Computed values

## orthorhombic Co3 Si1 (space group #63)
N12 results
net spin moment: 0.68 Bohr magnetons per atom